formula, space group, case, measured, theory, remark, phonon-limited resistivity at 300 K [μΩ cm]
Ti₂HfC₃, I4/mmm, -, -, DFT-PBEsol, -, 20
Mo, Im-3m, at 15 GPa, "Mo (bcc, Im-3m) at ambient pressure: resistivity = 5 μΩ cm (298 K)", DFT-PBEsol, -, 4
HfVNb₂N₄, P6̄m2, -, -, DFT-PBEsol, -, 30
D022 tantalum trialuminide, -, -, resistivity = 141.9 μΩ cm, DFT-PBEsol, doubtful, 24
NiCuAl₂, P4/mmm, -, -, DFT-PBEsol, -, 6
TaMo3, Cmmm, -, -, DFT-PBEsol, -, 5
IrCu, P6̄m2, -, -, DFT-PBEsol, -, 20
AlB2-type zirconium diboride, P6/mmm, -1.6% biaxial strain in the (11-20) plane, unstrained ZrB2 (P6/mmm): resistivity = 9.2 μΩ cm (298 K), DFT-PBEsol, -, 4
δ′-niobium mononitride, -, -2.4% biaxial strain in the (0001) plane, "unstrained NbN (fcc, Fm-3m): resistivity = 78 μΩ cm", DFT-PBEsol, -, 15
fcc platinum, -, -, resistivity = 10.5 μΩ cm (bulk), DFT-PBEsol, -, 8
VNbCS, R3m, -, -, DFT-PBEsol, -, 27
fcc calcium, -, -, "resistivity = 3.6 μΩ cm (fcc, 295 K)", DFT-PBEsol, -, 10